Calculated properties

At the PBEsol+DMFT level, a neutral Fe vacancy in FeAlF6 (P-31c) (48-atom cell) shows a long-time d-shell moment in the paramagnet (maximum over sites) of 4.803 μ_B and a max. instantaneous d moment of 4.822 μ_B. At the HISS level, As₂BaNbNi (I4̄m2) shows a near-Fermi-level density of states (DOS, window half-width ≈ 0.4 eV) of 0.492 states/eV per atom. At the r2SCAN+D3(BJ)-ATM level, B₂C₁₃Mo₁₀Zr₁₀ (P1̄) (near configuration) (remark: doubtful: the cells may differ in a second way, such as a distortion that only some of them made, so their differences needn't come from the stated change) shows a pair interaction energy (negative = attractive) of -0.006 eV. At the TM level, a sheet of TiSn3S7Se (Pm) (2 layers) (remark: doubtful) shows an ionisation energy of 6.16 eV. At the hybrid DFT (HSE06) level, F-site S (S_F) (next to 1 Zn) in F₄Fr₂Zn (I4/mmm) (sublattice concentration 1/20) (remark: doubtful: the run may have ended in a false, metastable or unconverged electronic or spin state) shows a computed largest energy gap near the Fermi level of 3.840 eV, a computed E_gap (HOMO-LUMO) of 0.000 eV and a maximum local spin moment of 0.599 μ_B. According to rev-vdW-DF2, a (110) slab of BCsH₄ (F4̄3m) (12.8 Å slab) has an E_vac − E_CBM of 1.56 eV. At the DFT (r2SCAN) level, As-site Sn (Sn_As) (site 5 of 7) in As₇GaIn₇P (P1) (sublattice concentration 1/14) shows a lattice constant a of 4.281 angstrom, a lattice parameter b of 7.363 angstrom, a cell parameter along the c axis of 14.73 angstrom, an average of the 4 shortest interatomic distances from the doping site of 2.716 angstrom and a relative variation of the volume per atom of 1.457 %. At the DFT (LDA) level, a (101̄0) slab of Bi₂MgZr₆ (P6̄2m) (13.5 Å slab) (remark: doubtful: it includes the strain energy of another functional's geometry) shows a surface energy per unit area of 1.58 J/m². According to hybrid DFT (HSE06), a two-dimensional crystal of H₂O₆P₂Zr has an ionisation energy of 7.71 eV. At the hybrid DFT (HSE06) level, Mo-site Nb (Nb_Mo) in CGaMo₂ MAX phase (sublattice concentration 1/16) shows a near-Fermi-level density of states (DOS, window half-width ≈ 0.4 eV) of 0.443 states/eV per atom. At the DFT (r2SCAN) level, Ti substituting for W (site 3 of 5) in W5GeSi9 (I4mm) (20% Ti) shows a near-Fermi-level density of states (DOS, window half-width ≈ 0.4 eV) of 0.199 states/eV per atom. At the DFT (PBEsol) level, HfNTi₂ (Cmmm) shows an isotropic aggregate V_S of 3.435 km s⁻¹ and a Debye temperature from elastic wave velocities of 465.6 K. At the hybrid DFT (HSE06) level, Ga-site Zn (Zn_Ga) (site 1 of 2) in B₃Ga₂N₅ (Cm) (sublattice concentration 1/6) shows a computed largest energy gap near the Fermi level of 3.816 eV and a computed E_gap (HOMO-LUMO) of 0.000 eV. According to hybrid DFT (HSE06), a (100) slab of Pt₃W (Pmmn) (9.1 Å slab) has a computed band gap E_g of 0.00 eV. At the vdW-DF2 level, Cd-site Ag (Ag_Cd) in a sheet of CdI₂ (sublattice concentration 1/12) shows a total magnetic moment per cell of 1 μ_B and a maximum local spin moment of 0.161 μ_B. At the r2SCAN+rVV10 level, Te-site Bi (Bi_Te) in AgLaS₂SrTe (Cmcm) (16.7% Bi-doped) (remark: doubtful: the k-mesh, or the interpolation on it, may be too coarse) shows a computed largest energy gap near the Fermi level of 0.856 eV. According to SevenNet-0 (machine-learned potential), the (100) surface of TaMo6 (I4/mmm) (6.3 Å film) has a surface energy per unit area of 2.96 J/m². According to DFT (r2SCAN), Se-site Bi (Bi_Se) (site 2 of 2) in Cd₅S₈Se₂Zn₅ (Cm) (sublattice concentration 1/4) (remark: doubtful) has a total magnetic moment per cell of 0.333 μ_B and a maximum local spin moment of 0.087 μ_B. At the DFT (PBEsol) level, a (001) slab of Al₂O₆PbTi (C2/c) (11.1 Å slab) shows a computed band gap E_g of 2.60 eV. At the DFT (r2SCAN) level, Si-site As (As_Si) (4-fold site) in RuSi₃Th (I4mm) (sublattice concentration 1/15) shows a lattice constant a of 4.251 angstrom, a cell parameter along the c axis of 9.864 angstrom, an average of the 4 shortest interatomic distances from the doping site of 2.531 angstrom and a relative variation of the volume per atom of 0.705 %. According to DFT (PBEsol), Cd₂Pb₆SSe₆Te (I4mm) (remark: doubtful: the cell and its end members may not have kept one structure) has an excess enthalpy over a mechanical mixture of P4mm Pb₃CdSSe₃ and P4mm Pb₃CdTeSe₃ of 4.868 meV atom⁻¹. At the DFT (r2SCAN) level, a (110) film of Hf2Pt3Pd (about 7 Å thick, with Ni for the outermost Pd) shows a near-Fermi-level density of states (DOS, window half-width ≈ 0.2 eV) of 0.494 states/eV per atom. According to DFT (PBEsol), a (010) slab of PtSn₂ (P2₁/c) (13.1 Å slab) has a near-Fermi-level density of states (DOS, window half-width ≈ 0.2 eV) of 0.411 states/eV per atom. According to r2SCAN+rVV10, the neutral Xe interstitial (Xeᵢ) in HfSnTe₄ (Cmc2₁) (36-atom supercell, referenced to the pure elements) (remark: doubtful: it includes the strain energy of another functional's geometry) has an E_f of 3.09 eV.